DFT results

| crystal | symmetry | case | method | remark | result |
|---|---|---|---|---|---|
| bare Mo(110) | - | reaction MoCl5 → MoCl4* + Cl* at a full inhibitor layer of bis(dimethylamino)dimethylsilane (bound by SiMe2(NMe2)2 → SiC6H17N2* + ½ H2; 2.0 per nm²), less one molecule per cell,, 1.54 nm² cell, gas at 10 Pa | transition-state theory on r²SCAN+rVV10 | not checked against measurements; an upper limit; other bonds change too; with estimated vibrations | log10 of the net rate per site in s⁻¹ at 250 °C, for this reaction in the absence of competing ones 4.1; log10 of the net rate per site in s⁻¹ at 400 °C, for this reaction in the absence of competing ones 4.1; log10 of the net rate per site in s⁻¹ at 550 °C, for this reaction in the absence of competing ones 4.0 |
| dissociation of Ir(acac)3* into Ir(acac)2* and acac* on Ir(111) with 5.0 preadsorbed O atoms per nm² | - | 1.61 nm² cell, acac: acetylacetonate | RPBE//rev-vdW-DF2 | any barrier to entering the layer is left out; DFT didn't follow the whole path | transition-state energy relative to the gas-phase reactant 3.06 eV |
| gas-phase reaction Ag(hfac) → Ag + hfac | - | hfac: hexafluoroacetylacetonato | a collision-limit estimate on r²SCAN-D4//PBE0-D3(BJ) | not checked against measurements | log10 of the upper-bound first-order rate constant (s⁻¹) in the high-pressure limit at 200 °C -13.3; log10 of the upper-bound first-order rate constant (s⁻¹) in the high-pressure limit at 300 °C -8.0; log10 of the upper-bound first-order rate constant (s⁻¹) in the high-pressure limit at 400 °C -4.2 |
| ZrHfO<sub>4</sub> | Pc | magnesium at the hafnium position adjacent to interstitial hydrogen, an ordered alloy, in its lowest form at each charge | HSE | not checked against measurements | lowest principal value of the defect elastic dipole, q = -1, Fermi energy at the valence-band maximum (expansion positive) 0.2 eV; elastic dipole tensor, middle principal component, q = -1, E<sub>F</sub> at VBM, positive if the defect expands the lattice 2.7 eV; highest principal component of the elastic dipole tensor, P<sub>max</sub> (charge state -1, Fermi level at the valence band maximum, positive for expansion of the host) 5.4 eV |
| gas-phase reaction AlMe2Br → AlMeBr + Me | - | - | PBE0-D3(BJ) | not checked against measurements | bond dissociation enthalpy at 298 K 330.0 kJ mol⁻¹; entropy of reaction, ΔS<sub>rxn</sub> (T = 298 K, P = 1 bar) 150 J/(mol K) |
| zinc-blende InP | - | sulfur at the phosphorus position, charge +1, no free-carrier scattering | PBEsol (partly with r²SCAN force constants) + T-matrix and Boltzmann transport | the same calculation in r2SCAN missed its lab check on dopants that give free carriers; the defect's scattering is probably a little low | κ<sub>ph</sub> (T = 300 K, n<sub>def</sub> = 1 × 10¹⁷ cm⁻³) 51.1 W/m·K; lattice component of the thermal conductivity at 300 K with 1 × 10¹⁸ defects per cm³ 50.9 W/m·K; phonon thermal conductivity at 300 K and a defect density of 1 × 10¹⁹ cm⁻³ 48.9 W/m·K; κ<sub>L</sub> at 300 K with 1 × 10²⁰ defects/cm³ 38.0 W/m·K; lattice part of the thermal conductivity at 300 K with 1 × 10²¹ defects per cm³ 20.1 W/m·K |
| AlN(10-10) clean surface | - | reaction Ga (adatom) + Al (top layer) → Ga (top layer) + Al (adatom) (an adatom's exchange into the top layer), 1.23 nm² cell | rev-vdW-DF2//r²SCAN+rVV10 | not checked against measurements | energy of reaction 1.75 eV; reaction energy for forming the product at the most favorable site found 1.53 eV |
| one Na atom on free-standing monolayer h-BN with a four-atom hole (one N and its three neighbours) | - | - | r²SCAN+rVV10 | not checked against measurements; leaving the opening costs more | through-plane migration barrier across the sheet from the landing site 0.01 eV; penetration barrier through the sheet from the most stable site 0.17 eV |
| a-SiO<sub>2</sub> with OH coverage of 4.1 nm⁻² | - | C atom (in C7H11NZr; bonded to 3 H and N; one of 2 alike) of the adsorbed product of the step O-H* + O-Zr(C5H5)(NMe2)2* → (O)2Zr(C5H5)(NMe2)* + HNMe2 (earlier: ZrCp(NMe2)3 binds at O-H and loses NMe2 as HNMe2), coverage 0.69 per nm² | r²SCAN ΔSCF on r²SCAN+rVV10 geometries | not checked against measurements; one small patch, and a learned potential made the glass; the surface is metastable, as it has a lower form; the product may have lower forms | C 1s core-level shift relative to C bonded to 3 H and N in gas-phase ZrCp(NMe2)3 0.41 eV; initial-state part of the C 1s shift (relative to C bonded to 3 H and N in gaseous ZrCp(NMe2)3) 0.90 eV; final-state (screening) part of the C 1s shift (relative to C bonded to 3 H and N in gaseous ZrCp(NMe2)3) -0.49 eV |
| Rh<sub>3</sub>Te<sub>8</sub> | R-3 | r2SCAN structure | r²SCAN | without dispersion, so weakly bound layers or chains may lie too far apart | average carrier speed at the Fermi level 4.44 ×10⁵ m/s |
| P21/c monoclinic phase of HfO<sub>2</sub> with Sn dopants occupying 6.25% of cation sites | - | clamped to the polar phase's (111) plane at -2% biaxial strain, in its own lowest orientation, one quasi-random Hf30Sn2O64 cell | LDA | not checked against measurements; the monoclinic phase is strongly distorted | min(a<sub>pc</sub>, b<sub>pc</sub>, c<sub>pc</sub>) 4.975 Å; intermediate-length cell edge in the pseudocubic setting 5.101 Å; longest pseudocubic lattice parameter 5.295 Å |
| MoO<sub>2</sub>Cl<sub>2</sub> on chlorinated monoclinic HfO<sub>2</sub>(-111) with 2.3 singly coordinated (terminal) and 6.9 bridging Cl per nm² | - | coverage 0.76 per nm², intact | RPA@PBEsol//r²SCAN+rVV10 | not checked against measurements | adsorption energy (negative if bound) -0.40 eV |